Computed values

pristine (110) face of RuAl, ordered monolayer of the thiol C12H10S (R-SH → RS* + ½ H2, R = biphenyl-4-yl) | rev-vdW-DF2 (remark: this kind of calculation missed its lab check; r2SCAN+rVV10's magnetism here may be an artefact; at one density or more, a ring has leant over, and binds through its carbons) | surface density that minimises the energy per molecule, of the two values 3.19 and 3.99: 3.19 molecules/nm²
bare Rh(111), ordered monolayer of the phosphonic acid C18H39O3P (R-PO(OH)2 → RPO3* + H2, R = octadecyl) | r²SCAN+rVV10 on rev-vdW-DF2 geometries (remark: this kind of calculation missed its lab check) | SAM packing density with the lowest energy per adsorbate (3.22 vs 4.02 vs 4.6): 4.02 molecules/nm²